First-principles data

Calculations on BaMg2AgAu (space group I4mm) with r2SCAN yield a Ba-5d N(E$_{F}$) per eV per Ba atom of 0.79, an Ag-4d N(E$_{F}$) per eV per Ag atom of 0.031 and an Au-5d N(E$_{F}$) per eV per Au atom of 0.046.
Calculations on monoclinic O$_{6}$TlV$_{2}$ (space group C2/m) with r2SCAN yield a Tl-6s N(E$_{F}$) per eV per Tl atom of 1.30, a Tl-6p N(E$_{F}$) per eV per Tl atom of 0.018, a V-3d N(E$_{F}$) per eV per V atom of 0.56 and an O-2p N(E$_{F}$) per eV per O atom of 0.13.
Calculations on orthorhombic FeIrO$_{8}$Sr$_{4}$ (space group Cmmm) with r2SCAN+U yield a Sr-4d N(E$_{F}$) per eV per Sr atom of 0.065, a Fe-3d N(E$_{F}$) per eV per Fe atom of 0.12, an Ir-5d N(E$_{F}$) per eV per Ir atom of 2.67 and an O-2p N(E$_{F}$) per eV per O atom of 0.29.
Calculations on orthorhombic Ag$_{7}$Ga$_{2}$Zn$_{2}$ (space group Imm2) with r2SCAN yield an Ag-4d N(E$_{F}$) per eV per Ag atom of 0.049, a Zn-3d N(E$_{F}$) per eV per Zn atom of 0.005, a Ga-4s N(E$_{F}$) per eV per Ga atom of 0.094 and a Ga-4p N(E$_{F}$) per eV per Ga atom of 0.53.
With r2SCAN, we obtain for rhombohedral AlLa$_{4}$Si (space group R3m) a La-5d N(E$_{F}$) per eV per La atom of 0.96, a La-4f N(E$_{F}$) per eV per La atom of 0.080, an Al-3p N(E$_{F}$) per eV per Al atom of 0.33 and a Si-3p N(E$_{F}$) per eV per Si atom of 0.22.
With r2SCAN+rVV10, we obtain for tetragonal Ga$_{2}$GeTe$_{4}$ (space group I-42m) a Ga-4s N(E$_{F}$) per eV per Ga atom of 0.022, a Ga-4p N(E$_{F}$) per eV per Ga atom of 0.016, a Ge-4s N(E$_{F}$) per eV per Ge atom of 0.080, a Ge-4p N(E$_{F}$) per eV per Ge atom of 0.018, a Te-5s N(E$_{F}$) per eV per Te atom of 0.003 and a Te-5p N(E$_{F}$) per eV per Te atom of 0.11.
With r2SCAN, we obtain for V6PtAu (space group Pm-3) a V-3d N(E$_{F}$) per eV per V atom of 0.96, a Pt-5d N(E$_{F}$) per eV per Pt atom of 0.26 and an Au-5d N(E$_{F}$) per eV per Au atom of 0.20.
Calculations on monoclinic Ag$_{4}$F$_{9}$Zn$_{2}$ (space group C2/c) with r2SCAN yield an Ag-4d N(E$_{F}$) per eV per Ag atom of 1.29, a Zn-3d N(E$_{F}$) per eV per Zn atom of 0.032 and a F-2p N(E$_{F}$) per eV per F atom of 0.23.
With r2SCAN, we obtain for Ca6MgZn (space group I4/mmm) a Ca-3d N(E$_{F}$) per eV per Ca atom of 0.82 and a Zn-3d N(E$_{F}$) per eV per Zn atom of 0.005.
Calculations on SrCa3Pd8 (space group R3m) with r2SCAN yield a Sr-4d N(E$_{F}$) per eV per Sr atom of 0.24, a Ca-3d N(E$_{F}$) per eV per Ca atom of 0.15 and a Pd-4d N(E$_{F}$) per eV per Pd atom of 0.45.
With r2SCAN+rVV10, we obtain for tetragonal ISe$_{8}$Ta$_{2}$ (space group I422) a Ta-5d N(E$_{F}$) per eV per Ta atom of 0.23, a Se-4p N(E$_{F}$) per eV per Se atom of 0.049 and an I-5p N(E$_{F}$) per eV per I atom of 0.028.
With r2SCAN, we obtain for hexagonal Ge$_{3}$La$_{2}$Pd$_{6}$ (space group P-62m) a La-5d N(E$_{F}$) per eV per La atom of 0.64, a La-4f N(E$_{F}$) per eV per La atom of 0.087, a Pd-4d N(E$_{F}$) per eV per Pd atom of 0.38, a Ge-4s N(E$_{F}$) per eV per Ge atom of 0.040 and a Ge-4p N(E$_{F}$) per eV per Ge atom of 0.77.
Calculations on tetragonal BaGaSnZn$_{2}$ (space group I4mm) with r2SCAN yield a Ba-5d N(E$_{F}$) per eV per Ba atom of 0.37, a Zn-3d N(E$_{F}$) per eV per Zn atom of 0.012, a Ga-4s N(E$_{F}$) per eV per Ga atom of 0.037, a Ga-4p N(E$_{F}$) per eV per Ga atom of 0.47, a Sn-5s N(E$_{F}$) per eV per Sn atom of 0.026 and a Sn-5p N(E$_{F}$) per eV per Sn atom of 0.48.
Calculations on rhombohedral AuBi$_{2}$Te (space group R-3m) with r2SCAN+rVV10 yield an Au-5d N(E$_{F}$) per eV per Au atom of 0.081, a Bi-6s N(E$_{F}$) per eV per Bi atom of 0.022, a Bi-6p N(E$_{F}$) per eV per Bi atom of 0.66, a Te-5s N(E$_{F}$) per eV per Te atom of 0.035 and a Te-5p N(E$_{F}$) per eV per Te atom of 0.51.
Calculations on tetragonal HfNi$_{2}$Y (space group P4/mmm) with r2SCAN yield an Y-4d N(E$_{F}$) per eV per Y atom of 0.93, a Hf-5d N(E$_{F}$) per eV per Hf atom of 0.78 and a Ni-3d N(E$_{F}$) per eV per Ni atom of 0.52.
Calculations on tetragonal Ba$_{2}$Pd$_{2}$Sr (space group P4/mbm) with r2SCAN yield a Ba-5d N(E$_{F}$) per eV per Ba atom of 0.35, a Sr-4d N(E$_{F}$) per eV per Sr atom of 0.24 and a Pd-4d N(E$_{F}$) per eV per Pd atom of 0.054.